DFT results

| Compound | System | Theory | Remark | Surface stress along the cell's 5.81 Å edge (positive if tensile) [N/m] | Surface stress perpendicular to the cell's 5.81 Å edge (positive if tensile) [N/m] | Magnitude of the shear surface stress along the cell's 5.81 Å edge [N/m] |
|---|---|---|---|---|---|---|
| free-standing θ-Al2O3(-201) slab (C2/m) with 6 cation layers | indexed using lattice parameters 11.8, 2.9 and 5.6 Å, 2×1 simulation cell, 2 H2O per 41 Å² added to each of the two surfaces | r2SCAN+rVV10 | not checked against measurements | 0.10 | 0.77 | 0.02 |